Calculations on an O atom (bonded to 2 In and 1 Ga; 2.63 Å from the defect) at an O vacancy (charge +2; the missing O was bonded to 2 In and 1 Ga; nearest metals Ga at 1.7 Å, In at 2.5 Å, In at 2.7 Å, Zn at 3.1 Å and In at 3.4 Å) in reduced-density amorphous InGaZnO<sub>4</sub> (ρ = 4.75 g cm⁻³) with r2SCAN meta-GGA (remark: such values missed their lab check; a learned potential made the glass) yield a NQCC C_Q for ¹⁷O of 5.26 MHz and a quadrupolar asymmetry of 0.34.